RPBE-D3//r2SCAN+rVV10 predicts that Al(acac)3 adsorbed on α-cristobalite SiO2(101) with 4.9 single silanols per nm² (coverage 0.61 per nm², intact) (remark: the same calculation in r2SCAN+rVV10 missed its lab check) has an Ead (negative values indicate attraction to the surface) of -1.27 eV.